Calculated properties

| Formula | Space group | System | Functional | Remark | Result |
|---|---|---|---|---|---|
| amorphous indium-gallium oxide (2:1 In:Ga) | - | O atom (bonded to 2 In and 1 Ga; 2.42 Å from the defect) at interstitial H (charge -1; as a hydroxyl; nearest metals In at 2.6 Å, In at 2.6 Å, In at 2.8 Å, In at 2.9 Å and In at 3.3 Å) | r²SCAN | such values missed their lab check; a learned potential made the glass; metals trap two of the electrons, and in HSE06 such forms are almost never as stable as charge +1 | quadrupole coupling C_Q of ¹⁷O 4.40 MHz; field-gradient asymmetry η 0.44 |
| amorphous indium-zinc oxide (1:2 In:Zn) | - | O atom (bonded to 2 In and 2 Zn; 3.50 Å from the defect) at interstitial H (charge -1; as a hydroxyl; nearest metals Zn at 2.3 Å, Zn at 2.4 Å, In at 2.8 Å, Zn at 3.0 Å and In at 3.0 Å) | HSE06 on r²SCAN geometries | such values missed their lab check; a learned potential made the glass; it may ionize in a larger cell; metals trap two of the electrons, and in HSE06 such forms are almost never as stable as charge +1; the sign means little, as η is near 1 | quadrupole coupling C_Q of ¹⁷O 2.41 MHz |
| quartz-type germania | - | v_Ge, net spin 0 μB at charge 0 and 1 μB at charge -1, in a metastable form at charge -1 | r²SCAN | one charge is never the lowest (negative U); such energies were too low in their lab check | vertical photoionization energy (electron release from charge -1) 1.94 eV; vertical emission energy if radiative (hole capture at charge -1) 2.28 eV |
| ZrO₂(1̄11) (monoclinic, fluorinated surface, 18.0 F/nm²) | - | top Zr atom (originally bonded to 6 F; already out on the surface, 6.4 Å from its lattice site) carrying 2 C2H5 (the surface has 2 F fewer), in a rebuilt form of the surface, 1.33 nm² cell | r²SCAN+rVV10 | the surface has many rebuilt forms, and lower ones may exist; the surface is metastable, as it has a lower form | Bader charge of the Zr atom 2.44 e; total Bader charge of the ligands -0.82 e; outward displacement of the Zr atom -1.25 Å; length of the Zr atom's shortest bond to the surface 2.10 Å; number of the Zr atom's remaining bonds to the surface 5 |
| β-silicon nitride | - | Ti_Si–v_N complex, on the N site with 3 Si neighbours at a mean 1.73 Å, net spin 1 μB at charge 0 and 0 μB at charge -1 | HISS | this method missed its lab check | transition level above valence band (0/-1) 3.37 eV; transition level below conduction band (0/-1) 3.26 eV |
| elementary step BH₃(ad) → BH₂(ad) + H(ad) on acac-modified Ir(111) (ligand density 3.1 nm⁻²) | - | 1.61 nm² cell, acac: acetylacetonate | r²SCAN+rVV10//rev-vdW-DF2 | the same calculation in rev-vdW-DF2 missed its lab check on clean surfaces' barriers; an adsorbed state may be short-lived; the layer has a lower arrangement that the search missed; the search may have missed a lower arrangement of the layer; no saddle was found on the path; further bonds break past the saddle; the top lies below the separated reactants or products | energy of the proposed path's top above the adsorbed reactant 0.07 eV |
| rhombohedral LAO | R3̄c, rhombohedral | Sr_La, in its lowest form at each charge | DD-r²SCAN | not checked against measurements | transition level above valence band (+1/0) 0.50 eV |
| amorphous indium-gallium oxide (1:5 In:Ga) | - | Ga atom (bonded to 4 O; 2.91 Å from the defect) at interstitial H (charge -1; as a hydroxyl; nearest metals Ga at 2.4 Å, In at 2.6 Å, Ga at 2.6 Å, Ga at 2.9 Å and In at 3.2 Å) | LAK on r²SCAN geometries | such values missed their lab check; a learned potential made the glass; metals trap two of the electrons, and in HSE06 such forms are almost never as stable as charge +1; includes a lasting rearrangement of the glass | quadrupole coupling C_Q of ⁷¹Ga 12.1 MHz |
| intermediate of the gas-phase oxidative addition Rh(EtCp) + H2S → RhH(EtCp)(SH) | - | triplet, with both the old and the new bonds | PBE0-D3(BJ)//ωB97X-D3(BJ) | not checked against measurements | enthalpy at 298 K relative to the separated reactants -102.5 kJ/mol |
| boron phosphide | F4̄3m, cubic | sodium interstitial at a coherent twin boundary (CTB) lying on (111), a rotation twin, charge +1, relative to its lowest site in the bulk on the polar fault's lower-energy side | r²SCAN (VASP) | not checked against measurements; uncertain by about 0.005 eV from the potential step across the fault | site energy (0.1 Å from the fault's middle towards the anion face, beside 3 B and 3 P) -1.002 eV; site energy (2.3 Å from the fault's middle towards the cation face, beside 4 B) 0.039 eV; site energy (2.3 Å from the fault's middle towards the anion face, beside 4 P and 6 B) 0.920 eV; site energy (3.0 Å from the fault's middle towards the anion face, beside 4 B) 0.006 eV; site energy (3.0 Å from the fault's middle towards the cation face, beside 4 P and 6 B) 0.955 eV; site energy (4.9 Å from the fault's middle towards the anion face, beside 4 P and 6 B) 0.918 eV |
| a-In–Ga–Zn–O with cation ratio In:Ga:Zn = 2:1:3 | - | O atom (bonded to 3 In and 1 Zn; 3.07 Å from the defect) at interstitial H (charge -1; as a hydroxyl; nearest metals In at 2.5 Å, In at 2.5 Å, Zn at 2.9 Å, In at 2.9 Å and Zn at 3.0 Å) | r²SCAN | not checked against measurements; a learned potential made the glass; metals trap two of the electrons, and in HSE06 such forms are almost never as stable as charge +1; includes a lasting rearrangement of the glass; without the cell's charged background, about 0.2 eV higher per unit of positive charge; with the core hole its sign may differ | initial-state O 1s binding-energy shift (relative to its element's mean in the defect-free film) -0.24 eV; initial-state O 1s binding-energy shift (relative to the same atom without the defect) -0.19 eV |
| P_Si in TiSi(210) (top surface layer, Si/Ti-terminated) | - | axes b < c < a | r²SCAN+rVV10 on rescaled rev-vdW-DF2 geometries | the same calculation in rev-vdW-DF2 missed its lab check on pure metals | substitution energy (P taken from gaseous PH3 minus 3/2 H2, Si returned to solid Si) -1.46 eV; segregation energy (from the like site 5.0 Å deep, negative if this site is favored) -0.76 eV |
| ordered inverse spinel zinc orthostannate | P4₁22, tetragonal | Pdᵢ | G₀W₀@r²SCAN + r²SCAN relaxation energies | a lower state may be missing; less sure for a partly filled d or f shell; the host's gap may be too narrow; not converged with the cell's size; not checked against measurements | transition level above valence band (+1/0) 2.83 eV |
| amorphous gallium-zinc oxide (1:2 Ga:Zn) | - | O atom (bonded to 4 Zn; 2.74 Å from the defect) at interstitial H (charge -1; as a hydroxyl; nearest metals Zn at 2.4 Å, Zn at 2.4 Å, Zn at 2.4 Å, Zn at 2.7 Å and Ga at 2.9 Å) | HSE06 on r²SCAN geometries | such values missed their lab check; a learned potential made the glass; it may ionize in a larger cell; metals trap two of the electrons, and in HSE06 such forms are almost never as stable as charge +1; includes a lasting rearrangement of the glass | quadrupole coupling C_Q of ¹⁷O 4.71 MHz |
| In vacancy near the interface of Al₂O₃ on cation-terminated In₀.₅Ga₀.₅As(001) | - | 6.4 Å into the In0.5Ga0.5As from interface 2, the lower cation-terminated (001) face of In0.5Ga0.5As against Al2O3, at a site bonded to 4 As | HSE | one site in one model; one charge is only metastable; this method missed its lab check | vertical level above valence band of In0.5Ga0.5As (charge -2 to -3) 0.96 eV; relaxation energy after the vertical transition (charge -2 to -3) 0.25 eV; vertical level above valence band of In0.5Ga0.5As (charge -3 to -2) 0.50 eV; relaxation energy after the vertical transition (charge -3 to -2) 0.21 eV; mass-weighted displacement ΔQ between the charge states (-2/-3) 4.3 amu^½ Å |
| gaseous As(vinyl) | - | name: vinylarsenic | binary-encounter-Bethe (BEB) theory on G0W0 levels//ωB97X-D3(BJ) | not checked against measurements | electron energy at the peak of the ionization cross section 62 eV |
| SiO₂ in a low-density amorphous state | - | reaction Si-O + NH3 → Si-NH2 + H-O of one molecule with one Si-O bond, at one 1.63 Å bond picked for a low transition state, with the attacked Si bonded to 4 O, and the leaving O to 2 Si at an angle of 125° to the bond, at the transition state | r²SCAN+rVV10 | the glass is a bond-switching model | imaginary wavenumber with the rest of the glass held still 305 cm-1; distance from the attacked Si to the leaving O 2.48 Å; distance from the attacked Si to the molecule's N 1.82 Å; distance from the molecule's N to the transferred H 1.14 Å; distance from the leaving O to the transferred H 1.34 Å |
| 4H-SiC | P63mc | Mg on Si's site next to P on Si's site, 4H polytype, charge +1, spin 1, on the quasi-cubic site of Si and the quasi-cubic site of Si, about C1 symmetry, nucleus: C with 3 Si at 1.85 to 1.87 Å and 1 Mg at 2.14 Å, 3.5 Å from the atom with the most spin | r²SCAN on HSE06 geometries | in a test radical the isotropic part was over 25% off the all-electron value | isotropic ¹³C hyperfine coupling a 30.8 MHz; axial ¹³C hyperfine coupling b (A∥ = a + 2b) 20.9 MHz |
| ferroelectric orthorhombic hafnia | - | Si_Hf–Y_Hf complex, charge 0, spin 1/2, about C1 symmetry | HSE | a lower, rearranged state exists; the electron may be partly the host's own | net spin on all the Hf atoms -0.03 electrons; net spin on all the O atoms 1.03 electrons; net spin on all the Si atoms 0.00 electrons; net spin on all the Y atoms 0.00 electrons |
| niobium | Im3̄m, cubic | freestanding 1.17 nm (110) film, 5 atomic layers, with 6.4 N atoms/nm² adsorbed in an ordered layer on the top face | r²SCAN | magnetic here, unlike the bulk, perhaps spuriously; functionals differ widely on its moments | density of states at the Fermi level (per atom of the conductor) 1.09 states/(eV atom) |
| polar o-ZrO₂ co-doped on the cation sublattice with Mg (6.25%) and Ta (12.5%) | - | stress-free, one quasi-random Zr26Ta4Mg2O64 cell, uniform polarization reversal with oxygen crossing the cation planes, through Pbcm | r²SCAN | not checked against measurements | switching barrier 149.6 meV per formula unit; energy of the reversed state relative to the start, with the dopants left in place 4.2 meV per formula unit; spontaneous polarization (half the charge switched along c) 71.1 μC/cm² |
| monolayer h-BN | - | reaction ZnEt2 → ZnEt* + Et* (dissociative adsorption), 1.35 nm² cell | r²SCAN+rVV10 | charges from the smooth valence density | total Bader charge of the atoms that came from the gas (at the transition state) 0.09 e; total Bader charge of the atoms that came from the gas (with the products adsorbed) -0.02 e |
| nitrogen on the oxygen site near the interface of a-Al₂O₃ on a-InGaZnO₄ | - | 1.4 Å into the amorphous Al2O3 from interface 2, at a site bonded to 3 Al | r²SCAN | one site in one model; the same calculation in HSE06 missed its lab check | effective correlation energy U (charge 0) 1.56 eV |
| a-In–Ga–Zn–O with cation ratio In:Ga:Zn = 2:3:1 | - | Zn atom (bonded to 4 O; 2.80 Å from the defect) at an O vacancy (charge 0; the missing O was bonded to 1 In, 2 Ga and 1 Zn; nearest metals In at 1.6 Å, Ga at 1.7 Å, Ga at 2.3 Å, Zn at 2.8 Å and Ga at 3.4 Å) | HSE06 on r²SCAN geometries | such values missed their lab check; a learned potential made the glass | quadrupole coupling C_Q of ⁶⁷Zn 39.5 MHz |
| Ni(iPr-amd)2 adsorbed on Ni/Si-terminated NiSi(010) (axes b < a < c) | - | iPr-amd: N,N'-diisopropylacetamidinate | optB88-vdW//rev-vdW-DF2 | the same calculation in rev-vdW-DF2 missed its lab check; the surface itself rearranges | adsorption energy (negative if bound) -3.80 eV; formation energy (against Ni(s), CH4(g), NH3(g) and H2(g)) 10.87 eV |
| amorphous In-Ga oxide (In:Ga = 3:1) | - | O atom (neighbours Ga at 1.87 Å (which has 4 O), Ga at 1.92 Å (4 O), In at 2.33 Å (6 O), In at 2.34 Å (5 O); 2.58 Å from the defect) at an O vacancy (charge +2; the missing O was bonded to 2 In and 2 Ga; nearest metals Ga at 2.2 Å, Ga at 2.3 Å, In at 2.3 Å, In at 2.4 Å and Ga at 3.6 Å) | LAK ΔSCF on r²SCAN geometries | not checked against measurements; a learned potential made the glass; without the cell's charged background, about 0.2 eV higher per unit of positive charge | core-level O 1s binding-energy shift (relative to its element's mean in the defect-free film) 0.93 eV |
| the reaction SiH4* → SiH3* + H* on Si-terminated NbSi2(10-12) precovered with 16.9 Nb per nm² | - | 1.53 nm² cell | optB88-vdW//rev-vdW-DF2 | not checked against measurements; the surface itself rearranges; the layer rearranges into a lower form than its reference; an adsorbed state may be short-lived; it may split as it lands; the layer is metastable | reaction energy (each species adsorbed separately) -0.71 eV |
| reaction Ru(cymene)(tmm)(g) + 14 HCHO(g) → Ru(s) + 7 C2H2(g) + 14 CO(g) + 17 H2(g) | - | cymene: p-cymene, tmm: trimethylenemethane | ωB97M-V with measured sublimation enthalpies | this method missed its lab check | reaction enthalpy at 298 K 15.43 eV |
| w-aluminum nitride | - | Hf_Al–v_Al complex, charge 0, spin 1, about Cs symmetry, nucleus: N with 4 Al at 1.89 to 1.90 Å, 2.9 Å from the atom with the most spin, mean of 2 alike | r²SCAN on HSE06 geometries | in a test radical the isotropic part was over 25% off the all-electron value | isotropic ¹⁴N hyperfine coupling a 2.45 MHz; axial ¹⁴N hyperfine coupling b (A∥ = a + 2b) 1.25 MHz |
| amorphous InGaZnO₄ bearing 6.9 OH groups per square nanometer | - | N atom (in C6H17HfN2O; bonded to 2 C and Hf, and to Ga of the surface) of the adsorbed product of the step O-Hf(NEtMe)3* + H2O → O-Hf(NEtMe)2(OH)* + HNEtMe (earlier: Hf(NEtMe)4 binds at O-H and loses NEtMe as HNEtMe), coverage 0.86 per nm² | PBEsol ΔSCF on r²SCAN+rVV10 geometries | its lab check passed, but had no case like this; one small patch, and a learned potential made the glass; the surface is metastable, as it has a lower form; the product may have lower forms | core-level N 1s binding energy (from the vacuum level of the adsorbate-free surface, calibrated to one measured line) 403.07 eV |
| zb-Al₀.₆₇Sc₀.₃₃N supercell whose cation sublattice is 4.17% hafnium and whose anion sublattice is 4.17% carbon | - | stress-free, one quasi-random Al30Sc16Hf2C2N46 cell | r²SCAN | not checked against measurements | lattice constant a 4.570 Å |
| anatase-phase TiO₂ (space group I41/amd) with 3.12% of the O atoms replaced by Cl (1.8×10²¹ cm⁻³) | - | periodic array of neutral dopants, at the undoped r2SCAN lattice, site symmetry m, no spin-orbit coupling | LAK on r²SCAN geometries | not checked against measurements | calculated band gap of the undoped host 2.740 eV |